DFT results

When the gas-phase reaction AsMe3 → AsMe2 + Me is calculated with ωB97M(2)//PBE0-D3(BJ), the bond dissociation enthalpy, ΔH_298 is 279.4 kJ/mol.
When the gas-phase reaction V(NHMe)4 → V(NHMe)3 + NHMe is calculated with ωB97M-V//PBE0-D3(BJ) (remark: not checked against measurements; unsure, as CCSD(T) disagrees), the bond dissociation enthalpy, ΔH_298 is 297.0 kJ/mol, the Gibbs energy change on reaction at 298 K and 1 bar is 236 kJ/mol, the Gibbs energy change on reaction at 500 K and 1 bar is 195 kJ/mol and the Gibbs energy change on reaction at 700 K and 1 bar is 155 kJ/mol.